KAgCoBr4 [I-4] was studied in r2SCAN+U+rVV10, where its electron effective mass m<sub>n</sub>* (density of states) equals 19 mₑ, its effective density of states at the conduction band edge at 300 K equals 2.1e+21 per cm³, its energy offset of the next same-spin conduction band equals 0.00 eV, its spin splitting between the conduction band edges equals 0.80 eV, its effective mass (holes) equals 2.8 mₑ and its hole density-of-states effective mass equals 2.0 mₑ.
RaYAgS3 [C2/m] was studied in r2SCAN+rVV10, where its electron effective mass m<sub>n</sub>* (density of states) equals 0.52 mₑ, its effective density of states at the conduction band edge at 300 K equals 9.4e+18 per cm³, its energy distance from the lowest conduction band to the next equals 0.53 eV, its effective mass (holes) equals 0.79 mₑ, its hole density-of-states effective mass equals 1.3 mₑ and its N<sub>V</sub> (300 K) equals 3.7e+19 per cm³.
MnTaNbO<sub>6</sub> [P4<sub>2</sub>nm] was studied in r2SCAN+U, where its electron effective mass m<sub>n</sub>* (density of states) equals 2.2 mₑ, its effective density of states at the conduction band edge at 300 K equals 8.4e+19 per cm³, its energy offset of the next same-spin conduction band equals 0.05 eV, its effective mass (holes) equals 4.1 mₑ, its hole density-of-states effective mass equals 3.2 mₑ and its N<sub>V</sub> (300 K) equals 1.4e+20 per cm³.
Cs2NaPuBr6 [Fm-3m] was studied in r2SCAN+rVV10, where its electron effective mass m<sub>n</sub>* (density of states) equals 15 mₑ, its effective density of states at the conduction band edge at 300 K equals 1.5e+21 per cm³, its energy offset of the next same-spin conduction band equals 0.00 eV, its hole density-of-states effective mass equals 22 mₑ, its N<sub>V</sub> (300 K) equals 2.6e+21 per cm³ and its energy separation to the next valence band of the same spin equals 0.24 eV.
Cs<sub>2</sub>PbMnF<sub>6</sub> [Fm-3m] was studied in r2SCAN+U, where its electron effective mass m<sub>n</sub>* (density of states) equals 5.7 mₑ, its effective density of states at the conduction band edge at 300 K equals 3.4e+20 per cm³, its energy offset of the next same-spin conduction band equals 0.05 eV, its effective mass (holes) equals 3.6 mₑ, its hole density-of-states effective mass equals 7.0 mₑ and its N<sub>V</sub> (300 K) equals 4.6e+20 per cm³.
Ag<sub>2</sub>NiVS<sub>4</sub> [P-42m] was studied in r²SCAN, where its electron effective mass m<sub>n</sub>* (density of states) equals 14 mₑ, its effective density of states at the conduction band edge at 300 K equals 1.3e+21 per cm³, its energy offset of the next same-spin conduction band equals 0.00 eV, its effective mass (holes) equals 0.80 mₑ, its hole density-of-states effective mass equals 0.84 mₑ and its N<sub>V</sub> (300 K) equals 1.9e+19 per cm³.
Fr<sub>2</sub>Na<sub>3</sub>Cl<sub>5</sub> [Immm] was studied in r2SCAN+rVV10, where its electron effective mass m<sub>n</sub>* (density of states) equals 0.50 mₑ, its effective density of states at the conduction band edge at 300 K equals 8.8e+18 per cm³, its energy distance from the lowest conduction band to the next equals 1.16 eV, its effective mass (holes) equals 12 mₑ, its hole density-of-states effective mass equals 14 mₑ and its N<sub>V</sub> (300 K) equals 1.4e+21 per cm³.
RaSr2P2 [P-3m1] was studied in r2SCAN+rVV10, where its electron effective mass m<sub>n</sub>* (density of states) equals 1.6 mₑ, its effective density of states at the conduction band edge at 300 K equals 4.9e+19 per cm³, its energy distance from the lowest conduction band to the next equals 1.21 eV, its effective mass (holes) equals 1.4 mₑ, its hole density-of-states effective mass equals 3.6 mₑ and its N<sub>V</sub> (300 K) equals 1.7e+20 per cm³.
δ-Tm<sub>2</sub>S<sub>3</sub> was studied in r²SCAN, where its electron effective mass m<sub>n</sub>* (density of states) equals 0.69 mₑ, its effective density of states at the conduction band edge at 300 K equals 1.4e+19 per cm³, its energy distance from the lowest conduction band to the next equals 0.11 eV, its effective mass (holes) equals 1.1 mₑ, its hole density-of-states effective mass equals 1.1 mₑ and its N<sub>V</sub> (300 K) equals 2.8e+19 per cm³.
BiScSe<sub>3</sub> [P2<sub>1</sub>/m] was studied in r2SCAN+rVV10, where its electron effective mass m<sub>n</sub>* (density of states) equals 1.3 mₑ, its effective density of states at the conduction band edge at 300 K equals 3.7e+19 per cm³, its energy distance from the lowest conduction band to the next equals 0.38 eV, its effective mass (holes) equals 0.56 mₑ, its hole density-of-states effective mass equals 1.2 mₑ and its N<sub>V</sub> (300 K) equals 3.2e+19 per cm³.
AgCrTeO<sub>6</sub> [Cc] was studied in r²SCAN, where its electron effective mass m<sub>n</sub>* (density of states) equals 3.3 mₑ, its effective density of states at the conduction band edge at 300 K equals 1.5e+20 per cm³, its energy offset of the next same-spin conduction band equals 0.49 eV, its effective mass (holes) equals 7.5 mₑ, its hole density-of-states effective mass equals 12 mₑ and its N<sub>V</sub> (300 K) equals 9.9e+20 per cm³.
Within r2SCAN+U, PbMn(SO<sub>4</sub>)<sub>2</sub> [P4<sub>3</sub>2<sub>1</sub>2] is found to have an electron effective mass m<sub>n</sub>* (density of states) of 6.8 mₑ, an effective density of states at the conduction band edge at 300 K of 4.4e+20 per cm³, an energy offset of the next same-spin conduction band of 0.00 eV, an effective mass (holes) of 4.5 mₑ, a hole density-of-states effective mass of 12 mₑ and a N<sub>V</sub> (300 K) of 1e+21 per cm³.
Cr<sub>3</sub>Ti(PO<sub>4</sub>)<sub>6</sub> [P1] was studied in r2SCAN+U, where its electron effective mass m<sub>n</sub>* (density of states) equals 4.5 mₑ, its effective density of states at the conduction band edge at 300 K equals 2.4e+20 per cm³, its energy offset of the next same-spin conduction band equals 0.02 eV, its spin splitting between the conduction band edges equals 1.82 eV, its effective mass (holes) equals 9.8 mₑ and its hole density-of-states effective mass equals 8.9 mₑ.
SrSnSe<sub>2</sub> [Pmn2<sub>1</sub>] was studied in r2SCAN+rVV10, where its electron effective mass m<sub>n</sub>* (density of states) equals 1.0 mₑ, its effective density of states at the conduction band edge at 300 K equals 2.5e+19 per cm³, its energy distance from the lowest conduction band to the next equals 0.08 eV, its effective mass (holes) equals 0.24 mₑ, its hole density-of-states effective mass equals 0.72 mₑ and its N<sub>V</sub> (300 K) equals 1.5e+19 per cm³.
Within r2SCAN+U, MgV<sub>2</sub>O<sub>2</sub>(PO<sub>4</sub>)<sub>2</sub> [P1] is found to have an electron effective mass m<sub>n</sub>* (density of states) of 4.6 mₑ, an effective density of states at the conduction band edge at 300 K of 2.5e+20 per cm³, an energy offset of the next same-spin conduction band of 0.01 eV, a spin splitting between the conduction band edges of 0.83 eV, an effective mass (holes) of 6.4 mₑ and a hole density-of-states effective mass of 7.2 mₑ.
Within r2SCAN+rVV10, C12H9ClN4O3 [Cc] is found to have an electron effective mass m<sub>n</sub>* (density of states) of 8.0 mₑ, an effective density of states at the conduction band edge at 300 K of 5.7e+20 per cm³, an energy distance from the lowest conduction band to the next of 0.01 eV, an effective mass (holes) of 4.6 mₑ, a hole density-of-states effective mass of 7.6 mₑ and a N<sub>V</sub> (300 K) of 5.3e+20 per cm³.
Within r2SCAN+rVV10, AgInHfTe<sub>3</sub> [Cmcm] is found to have an electron effective mass m<sub>n</sub>* (density of states) of 0.85 mₑ, an effective density of states at the conduction band edge at 300 K of 2e+19 per cm³, an energy distance from the lowest conduction band to the next of 0.04 eV, an effective mass (holes) of 0.34 mₑ, a hole density-of-states effective mass of 0.37 mₑ and a N<sub>V</sub> (300 K) of 5.6e+18 per cm³.
Within r2SCAN+rVV10, Cs2Au2Se3 [C2/c] is found to have an electron effective mass m<sub>n</sub>* (density of states) of 2.3 mₑ, an effective density of states at the conduction band edge at 300 K of 9e+19 per cm³, an energy distance from the lowest conduction band to the next of 0.59 eV, an effective mass (holes) of 1.7 mₑ, a hole density-of-states effective mass of 5.1 mₑ and a N<sub>V</sub> (300 K) of 2.9e+20 per cm³.
Ga4GeSb2Se [I-42m] was studied in r2SCAN+rVV10, where its electron effective mass m<sub>n</sub>* (density of states) equals 0.082 mₑ, its effective density of states at the conduction band edge at 300 K equals 5.9e+17 per cm³, its energy distance from the lowest conduction band to the next equals 0.99 eV, its effective mass (holes) equals 0.34 mₑ, its hole density-of-states effective mass equals 0.99 mₑ and its N<sub>V</sub> (300 K) equals 2.5e+19 per cm³.
Within r2SCAN+rVV10, C<sub>4</sub>H<sub>2</sub>ClF<sub>6</sub>N<sub>3</sub>O [P-1] is found to have an electron effective mass m<sub>n</sub>* (density of states) of 6.7 mₑ, an effective density of states at the conduction band edge at 300 K of 4.3e+20 per cm³, an energy distance from the lowest conduction band to the next of 0.00 eV, an effective mass (holes) of 49 mₑ, a hole density-of-states effective mass of 21 mₑ and a N<sub>V</sub> (300 K) of 2.4e+21 per cm³.
Within r2SCAN+rVV10, Tl<sub>2</sub>SnIBrCl<sub>2</sub> [I4mm] is found to have an electron effective mass m<sub>n</sub>* (density of states) of 2.3 mₑ, an effective density of states at the conduction band edge at 300 K of 8.5e+19 per cm³, an energy distance from the lowest conduction band to the next of 0.00 eV, an effective mass (holes) of 0.20 mₑ, a hole density-of-states effective mass of 0.53 mₑ and a N<sub>V</sub> (300 K) of 9.6e+18 per cm³.
Within r2SCAN+rVV10, Mg<sub>4</sub>TeSe<sub>3</sub> [R3m] is found to have an electron effective mass m<sub>n</sub>* (density of states) of 0.22 mₑ, an effective density of states at the conduction band edge at 300 K of 2.5e+18 per cm³, an energy distance from the lowest conduction band to the next of 1.16 eV, an effective mass (holes) of 1.0 mₑ, a hole density-of-states effective mass of 2.6 mₑ and a N<sub>V</sub> (300 K) of 1e+20 per cm³.
Within r²SCAN, Ti<sub>2</sub>ON<sub>2</sub> [P1] is found to have an electron effective mass m<sub>n</sub>* (density of states) of 0.95 mₑ, an effective density of states at the conduction band edge at 300 K of 2.3e+19 per cm³, an energy distance from the lowest conduction band to the next of 0.65 eV, an effective mass (holes) of 1.5 mₑ, a hole density-of-states effective mass of 2.1 mₑ and a N<sub>V</sub> (300 K) of 7.9e+19 per cm³.
Within r2SCAN+rVV10, Fr<sub>2</sub>Li<sub>2</sub>P<sub>2</sub>S<sub>6</sub> [C2/m] is found to have an electron effective mass m<sub>n</sub>* (density of states) of 1.5 mₑ, an effective density of states at the conduction band edge at 300 K of 4.8e+19 per cm³, an energy distance from the lowest conduction band to the next of 0.43 eV, an effective mass (holes) of 1.9 mₑ, a hole density-of-states effective mass of 3.7 mₑ and a N<sub>V</sub> (300 K) of 1.7e+20 per cm³.